crystal & space group & theory & remark & result \\
\hline
NdGa$_2$(10$\bar{1}$1) grown on Ag$_2$SeO$_4$(011) & - & r2SCAN+rVV10 & - & shortest nearest-neighbour distance across the interface 1.91 Å; interfacial dipole -1.07 eV \\
potassium hafnium oxide (K$_2$HfO$_3$) & P6$_3$/mcm, No. 193 & r²SCAN & - & D$_{calc}$ 5.60 g cm⁻³; energy relative to the most stable decomposition products -29 meV per atom; crystal binding energy relative to isolated atoms 5.50 eV atom⁻¹ \\
Mg$_{0.375}$Cd$_{0.125}$Zn$_{0.5}$O/CdZnO (Cd content 12.5%) on a (10$\bar{1}$0) GaN substrate & - & HSE06 + spin-orbit coupling & - & conduction band lineup (Cd$_{0.125}$Zn$_{0.875}$O measured from Mg$_{0.375}$Cd$_{0.125}$Zn$_{0.5}$O) -0.458 eV; calculated E$_g$(Mg$_{0.375}$Cd$_{0.125}$Zn$_{0.5}$O) 3.00 eV; calculated E$_g$(Cd$_{0.125}$Zn$_{0.875}$O) 2.13 eV \\
La2O & P4/mmm & r²SCAN & - & mass of Ni taken up in step 1 relative to initial sample mass 8.9 % \\
ZnCr$_2$O$_4$(100) grown on GaAs(100) & - & r2SCAN+rVV10 & - & shortest nearest-neighbour distance across the interface 1.92 Å \\
F-43m GaAs(100) on P42/nmc ZrO2(001) & - & r2SCAN+rVV10 with HSE06 band edges & - & valence band lineup (GaAs measured from ZrO$_2$) 4.47 eV; conduction band lineup (GaAs measured from ZrO$_2$) 0.0821 eV \\
OsP$_2$(010) grown on TiO$_2$(110) [P4$_2$/mnm] & - & r2SCAN+rVV10 & - & work of interfacial separation 0.685 J/m²; shortest nearest-neighbour distance across the interface 1.58 Å; interfacial dipole -0.0482 eV \\
Im-3m Li(100) on P6/mmm YbSi2(11-21) & - & r2SCAN+rVV10 & - & work of interfacial separation 1.76 J/m²; shortest nearest-neighbour distance across the interface 2.54 Å \\
cubic ZrO$_2$(111)/hexagonal MoTe$_2$(0001) heterojunction & - & r2SCAN+rVV10 with HSE06 band edges & - & valence band lineup (ZrO$_2$ measured from MoTe$_2$) -2.38 eV; conduction band lineup (ZrO$_2$ measured from MoTe$_2$) 1.41 eV \\
SrPd$_2$(111) grown on MoSe$_2$(0001) & - & r2SCAN+rVV10 & this method failed a lab check: work of separation & work of interfacial separation 1.12 J/m² \\
Hf(10$\bar{1}$0) grown on MgTa$_2$O$_6$(101) & - & r2SCAN+rVV10 & this method failed a lab check: work of separation & work of interfacial separation 2.00 J/m² \\
monolayer PtTe$_2$ stacked on monolayer MoSe$_2$ & - & r2SCAN+rVV10 with HSE06 band edges & this method failed a lab check: barrier for holes & valence band lineup (MoSe$_2$ measured from PtTe$_2$) -0.990 eV \\
BaNiF$_6$(11$\bar{2}$0) grown on Cu$_2$CdSiTe$_4$(001) & - & r2SCAN+rVV10 & - & work of interfacial separation 0.765 J/m²; shortest nearest-neighbour distance across the interface 1.97 Å; interfacial dipole 2.40 eV \\
AlF$_3$(10$\bar{1}$4)/CdSnP$_2$(110) heterojunction & - & r2SCAN+rVV10 with HSE06 band edges & - & valence band lineup (AlF$_3$ measured from CdSnP$_2$) -6.37 eV; conduction band lineup (AlF$_3$ measured from CdSnP$_2$) 3.18 eV \\
Ba$_2$MgWO$_6$(110) grown on AgAlSe$_2$(110) & - & r2SCAN+rVV10 & - & work of interfacial separation 0.845 J/m²; shortest nearest-neighbour distance across the interface 1.79 Å; interfacial dipole -1.40 eV \\
Fm-3m Co(111) on P63/mmc MnTe(10-12) & - & r2SCAN+rVV10 & this method failed a lab check: work of separation & work of interfacial separation 1.78 J/m² \\